With LAK, we obtain for tetragonal MnFe2Ni (P4mm, No. 99) a calculated band gap of 0.0 eV.

With PBE, we obtain for TaNi3 (Pmmn) a formation energy of -0.4 eV per atom.

With PBE, we obtain for a neutral Ti vacancy in alpha-Ti (P63/mmc) (36-atom cell, from the pure elements) a formation energy of 2.1 eV. As measured, Ti (P63/mmc) has a vacancy formation energy of 1.27 eV.

With rVV10, we obtain for an atomically thin sheet of monoclinic Pb5SnO6 (Pm, No. 6) (1 layer thick) a hole mass (harmonic mean over directions) of 6.334 m_e.

With PBEsol, we obtain for Cl substituting for S in galena (PbS) (Fm-3m) (1 in 16) a substitution energy of -0.2 eV.

Calculations on B substituting for Ge in Si4Ge3C (P-43m) (1 in 12) with GFN1-xTB (tight binding) yield a density of states within about 0.4 eV of the Fermi level of 0.226 states/eV per atom.

Calculations on La3YN4 (Pm-3m) with PBEsol (remark: doubtful: the cell and its end members may not have kept one structure) yield an energy of mixing from LaN and YN in the Fm-3m structure of 60.35 meV/atom.

Calculations on a neutral interstitial H atom in alumotantite (AlTaO4) (48 atoms per supercell, pure elements as reference) with r2SCAN yield a formation energy of 1.6 eV.